Calculated properties

* SiO2 (amorphous, ordinary density, from bond switching), one CH4 molecule, most stable site in a single supercell, center 3.34 Å from the nearest unperturbed host atom, shortest guest–host distance d(H–O) = 2.93 Å, static: r2SCAN+rVV10 (remark: the glass is a bond-switching model) highest harmonic normal-mode frequency of the gas species with the glass network fixed 3130 cm^-1, 2nd largest harmonic wavenumber of the guest species with the host immobilized 3130 cm^-1, 3rd highest harmonic frequency of the guest (host atoms fixed) 3110 cm^-1, guest harm. vib. freq. (4th highest, glass fixed) 3000 cm^-1, guest harm. vib. freq. (5th highest, glass fixed) 1540 cm^-1, guest harm. vib. freq. (6th highest, glass fixed) 1540 cm^-1